Calculated properties

D022 WNi3 by MACE-MPA-0 (machine-learned potential) => elastic constant C44 141.9 GPa, isotropic Poisson ratio (VRH) 0.313, longitudinal wave speed c_L in a polycrystal 5.665 km s⁻¹, polycrystalline shear wave velocity 2.956 km s⁻¹, θ_D^el 429.5 K
Li2CdI4 (Cmmm) by r2SCAN => static ε_r 15.0
Al1 B3 N4 (P-4m2), under biaxial strain of +3.6% in the (001) plane, other dimensions fixed by B1WC => computed energy band gap 4.45 eV
HfZrPt2Ga4 (Amm2), at 16 GPa by HSE06 => electronic DOS in a window of about ±0.2 eV centered on the Fermi energy 0.241 states/eV per atom
Cu1 In3 N2 S2 (P-4m2) by HSE06 => min. optical phonon freq. at Γ (imag. as negative) 62.32 cm⁻¹
Zn6S3Se2Te (P31m) by PET-OMat-S (machine-learned potential) (remark: without LO-TO splitting) => ω_max(Γ) 282 cm⁻¹
Sc1 Sn2 Y1 (Amm2) by PBEsol => polycrystalline shear wave velocity 2.354 km s⁻¹, θ_D^el 268.0 K
Ag2 Ge1 S1 Te2 (Cmc21), at p = 3 GPa by r2SCAN => computed energy band gap 0.34 eV
ceria (CeO2) (Fm-3m), (001) biaxial strain, ε = -2.4% by HSEsol => computed energy band gap 3.66 eV; vs experiment: unstrained CeO2 (Fm-3m): band gap = 3.19 eV
LuScN2 (Cmmm) by PET-OMAD-S (machine-learned potential) => B_0 205 GPa
Cs2 F6 Mn1 V1 (Fm-3m), at the lattice parameters of Rb2VMnF6 by PBEsol => net spin moment 0.20 Bohr magnetons per atom
B2 Ba1 Ge1 O6 (R-3) by PBEsol (remark: without LO-TO splitting) => ω_max(Γ) 1222 cm⁻¹
Ir2 Ti1 (Cmmm) by PBEsol => B_0 293 GPa
Br1 F1 I1 La1 (R3m) by SevenNet-l3i5+D3(BJ) (machine-learned potential) => elastic constant C44 3.40 GPa, isotropic Poisson ratio (VRH) 0.310
Hf1 O8 Ti1 Zr2 (Pm), at p = 1.5 GPa by PBEsol => min. optical phonon freq. at Γ (imag. as negative) -45.12 cm⁻¹, direction-averaged optical dielectric constant 3.412, directionally averaged long-wavelength refractive index 1.847
Hf1 N3 Nb1 Zr1 (P3m1), (0001) biaxial strain, ε = -2.25% by optPBE-vdW => electronic DOS in a window of about ±0.2 eV centered on the Fermi energy 0.355 states/eV per atom, average in-plane stress (tensile positive) -10.11 GPa
ordered Sn0.5Ge2.5N4 (F-43m), (001) biaxial strain, ε = +1.6% by BEEF-vdW => volume 11.1 A^3/atom
I6 Li1 Rb2 Y1 (Fm-3m) by HSE06 => computed minimum direct energy gap 4.031 eV
Cd3 S1 Se4 Zn2 (Imm2) by PET-MAD-S 1.6 (machine-learned potential) => B_0 55 GPa
Rh1 W1 (Pmma) by RPA@r²SCAN (remark: doubtful: it includes the strain energy of another functional's geometry) => enthalpy of formation -0.16 eV atom⁻¹
Ca1 Mg5 Sb4 (P-3m1), at the lattice parameters of CaMg5As4 by r2SCAN => computed energy band gap 0.64 eV
ordered Mg0.2Zn0.8Te (I-4) by r²SCAN+D4 => reciprocal of the direction-averaged inverse hole effective mass 0.268 mₑ
C1 Sc2 Si1 Ti1 (P4/mmm) by r2SCAN => min. optical phonon freq. at Γ (imag. as negative) 125.1 cm⁻¹
K2 Mg1 Se4 Zn2 (C2/m) by r2SCAN => enthalpy of formation -1.20 eV atom⁻¹
In1 Zr5 (Cmmm) by HSE06 => min. optical phonon freq. at Γ (imag. as negative) 112.7 cm⁻¹
TlInSeBr6 (I-4) by TM => enthalpy of formation -0.61 eV atom⁻¹
Ca2LaFeO6 (Fm-3m) by r2SCAN (remark: not the ground state; doubtful: two programs disagree under PBEsol) => min. optical phonon freq. at Γ (imag. as negative) -225.4 cm⁻¹
Ge2 Pd1 Rh1 Sr1 (I-4m2) by PET-OMat-S (machine-learned potential) => shear modulus (VRH average) 28.16 GPa, VRH-averaged elastic modulus E 74.50 GPa, elastic constant C11 116.4 GPa, elastic constant C12 31.62 GPa, elastic constant C13 60.06 GPa, elastic constant C33 93.95 GPa
Ge2 La1 Ru2 Si4 Y1 (Amm2) by r2SCAN => calculated density 6.292 g/cc, average nearest-neighbor distance 2.503 Å, lattice parameter along the a axis 6.000 Å, b 5.984 Å, lattice parameter c 10.11 Å, mean nearest-neighbour (NN) distance of lanthanum for a coordination number of 17 3.291 Å
B1 I1 N2 Sr2 (R-3m) by r2SCAN => min. optical phonon freq. at Γ (imag. as negative) 50.20 cm⁻¹, lattice thermal conductivity at 300 K, averaged over x, y and z 4.699 W/m-K, basal-plane (⊥ c) lattice thermal conductivity at T = 300 K 5.852 W/m-K, phonon thermal conductivity along the c-axis at 300 K 2.392 W/m-K, directionally averaged lattice thermal conductivity at 300 K without isotope scattering 4.721 W/m-K
Pb3ZnSe4 (I-42m) by PBEsol (remark: doubtful) => electron effective mass m* 0.58 mₑ
3R-MoS2 (R3m) by r²SCAN+rVV10 => min. optical phonon freq. at Γ (imag. as negative) 287.6 cm⁻¹, lattice thermal conductivity at 300 K, averaged over x, y and z 67.55 W/m-K, basal-plane (⊥ c) lattice thermal conductivity at T = 300 K 99.78 W/m-K, phonon thermal conductivity along the c-axis at 300 K 3.089 W/m-K, directionally averaged lattice thermal conductivity at 300 K without isotope scattering 80.02 W/m-K; vs experiment: MoS2 (P63/mmc): thermal conductivity = 52 W/(m K) (298 K, few-layer), thermal conductivity = 50 W/(m K) (in the basal plane, bulk); MoS2 (phase not stated): thermal conductivity = 4.75 W/(m K) (along c, 298 K, bulk, approximate value)